First-principles data

GGA-PBE predicts that Si₁₂C₁₀SnGe (Amm2, No. 38) (remark: doubtful: it includes the strain energy of another functional's geometry) has an alloy formation enthalpy from the Pmm2 parent compounds Si₆C₅Ge and Si₆C₅Sn of 2.503 meV/atom.